Computed values

Calculations on HfMoS4 in Cm with PBE+D3(BJ) yield a volume of 18.8 Å³/atom.
Calculations on VSi in Amm2 with PET-OMat-S (machine-learned potential) yield an energy of formation of -0.34 eV/atom.
Calculations on Ge2Si in C2/m with GGA-PBE yield a shear modulus (Hill average) of 51.32 GPa, a Young's modulus (Hill average) of 123.3 GPa, a Poisson's ratio (Hill average) of 0.201, a Vickers hardness (empirical estimate) of 7.749 GPa and a longitudinal speed of sound in a polycrystal of 5.689 km/s.
Calculations on a freestanding sheet of PtZrS2Se2 (uniaxial Δa/a0 = +4.5% at fixed transverse dimensions, with a the shortest lattice vector) with GGA-PBEsol yield a mean electron mass of 0.43 m_e.
Calculations on NiSi2 in Fm-3m (-2.4% uniaxial strain along [001]) with LAK yield a density of states within about 0.2 eV of the Fermi level of 0.269 states/eV per atom, a mean Fermi velocity of 6.602 10⁵ m/s, an energy relative to the unstrained cell of 1.950 meV/atom and a uniaxial stress, positive in tension of -2.079 GPa.
Calculations on Sn2NiPtHf2 in R3m (under biaxial strain of +0.75% in the (0001) plane) with MACE-MPA-0 (machine-learned potential) yield an energy relative to the unstrained cell of 1.701 meV/atom and a mean in-plane stress, positive in tension of 1.775 GPa.
Calculations on SnHfS4 in P3m1 (+2.25% shear deformation between [1-100] and [11-20]) with rev-vdW-DF2 (remark: doubtful) yield a hole mass (harmonic mean over directions) of 0.840 m_e.
With GGA-PBE, we obtain for SrMnOS in Pmmm an energy of formation of -1.47 eV/atom.
With GGA-PBEsol, we obtain for YScO3 in P3m1 (at p = 10 GPa) a mean electron mass of 0.96 m_e.
Calculations on ordered Zr0.5Ti0.5S1.5Se0.5 in P3m1 (+2% axial strain in the [11-20] direction) with rev-vdW-DF2 yield a volume of 21.5 Å³/atom.
Calculations on a freestanding sheet of BeSiCSe (using the BeSiCTe cell parameters) with HSE06 hybrid DFT (remark: doubtful) yield an electron affinity of 4.24 eV.
Calculations on cubic perovskite SZO with GW (G0W0 from PBE) yield a calculated band gap of 4.83 eV.
Calculations on a sheet of In2GaSe4 with RPBE yield a density of states within about 0.2 eV of the Fermi level of 0.424 states/eV per atom.
Calculations on zinc silicon nitride (ZnSiN2) in R3m (-1.5% axial strain in the [11-20] direction) with GGA-PBEsol yield a volume of 10.4 Å³/atom.
Calculations on ordered AlSb0.25As0.75 in P3m1 with GFN1-xTB (tight binding) yield a lowest optical phonon at the zone centre (negative if imaginary) of -29.76 cm⁻¹.
Calculations on a freestanding sheet of MoNbS4 with DFT-LDA yield a calculated band gap of 0.00 eV.